Simulation summary

tetragonal Nb₈Al (I4/mmm), constrained to the Nb₈In lattice by rMS-RPBEl => density of states within about 0.2 eV of the Fermi level 1.102 states/eV per atom
orthorhombic TlVF₈ (Amm2), ε_[001] = -1%, uniaxial by rSCAN (remark: doubtful) => hole mass (harmonic mean over directions) 0.899 m_e
tetragonal MnRh₂Al (P4/mmm) by PET-OMat-S (machine-learned potential) => volume 14 Å³ per atom
VZrInAl (P4mm) by r2SCAN+SOC => density of states within about 0.2 eV of the Fermi level 0.603 states/eV per atom
Ta2PdSb3 (P-4m2) by PET-OMat-S (machine-learned potential) => shear modulus (Hill average) 57.53 GPa, Young's modulus (Hill average) 149.6 GPa, elastic constant C11 164.1 GPa, elastic constant C12 112.8 GPa, elastic constant C13 87.89 GPa, elastic constant C33 223.4 GPa
tetragonal CoPt₂Ni₅ (I4/mmm), ε_[001] = +1.5%, uniaxial by PBEsol => lattice constant a 3.676 Å, lattice constant c 13.91 Å, density 13.12 g/cm³, mean distance to the nearest neighbour 2.480 Å, shortest distance from Pt to its first shell of neighbours 2.599 Å, longest distance from Pt to its first shell of neighbours 2.639 Å
tetragonal V₄Fe₂NiPtSn₄ (I4̄) by PBEsol => energy of formation -0.2 eV per atom
tetragonal BaZnGa₂Al (I4̄m2) by SOGGA => volume 21 Å³ per atom
R-phase BiFeO₃, shear strain of +2.25% between the [11̄00] and [0001] directions by r²SCAN => net moment 0.0 μB per atom [experiment: BiFeO3 (perovskite): saturation moment per atom = 0.01 μB (in a saturating field, 5 K, weak ferromagnetism of canted antiferromagnet, epitaxial film, SQUID magnetometry)]
cubic CrAl (Fd3̄m) by evGW0@r2SCAN => calculated band gap 1.2 eV
monoclinic NiPdGe₂ (P2₁/m) by HSE06 => density of states within about 0.2 eV of the Fermi level 0.238 states/eV per atom
orthorhombic Ti₃Se (Cmcm) by r²SCAN => energy of formation -0.7 eV per atom
tetragonal Sr₅Ag (P4/mmm) by LDA => volume 39 Å³ per atom
tetragonal SrCu₂O₂ (I4₁/amd) by PBEsol => volume 14 Å³ per atom
orthorhombic CuPtNi₂Al₂ (Amm2) by HSE06 => energy of formation -0.6 eV per atom
cubic Rb₂CoF₆ (Fm3̄m), ε_[001] = -1.2%, uniaxial by r2SCAN+rVV10 => largest spin moment on one atom 3.464 μB, energy relative to the unstrained cell 0.163 meV/atom, uniaxial stress, positive in tension -0.264 GPa